DFT results

| Crystal | Case | Functional | Remark | Result |
|---|---|---|---|---|
| pristine Mo(110) | bis(cyclopentadienyl)dihydridomolybdenum adsorbed on a full inhibitor layer of acetylacetone (enol) (bound by Hacac → C5H7O2* + ½ H2; 3.3 per nm²), in-plane cell area 1.54 nm² | transition-state theory on rev-vdW-DF2//r2SCAN+rVV10 | not checked against measurements; with estimated vibrations | lg(k_des/s⁻¹), molecular desorption, T = 150 °C 12.1 |
| AlCl₂(AsH₃)⁻(g, loosely bound complex) → AlCl(AsH₃)⁻(g) + Cl(g) | - | ωB97M-V//ωB97X-D3(BJ) | not checked against measurements | E_diss at 0 K 5.28 eV |